First-principles data

At the r²SCAN molecular dynamics level, one impact of a neutral 35 eV Ar atom on rearranged form of amorphous Si3N4 with NH2 and NH (incident along the normal, aimed at a point 0.1 Å from the highest Si atom, on a line that passes 0.60 Å from H 0.7 Å above the top and 0.66 Å from N at the top, slab at 0 K, depths below the host's highest atom, negative above it) (remark: one trajectory, not a mean; a learned potential made the glass) shows a depth of the projectile (at 1 fs) of -3.65 Å, a depth of the projectile (at 6 fs) of -3.00 Å, a depth of the projectile (at 11 fs) of -2.35 Å, a depth of the projectile (at 16.1 fs) of -1.72 Å, a depth of the projectile (at 21.2 fs) of -1.18 Å and a depth of the projectile (at 22.6 fs) of -1.06 Å.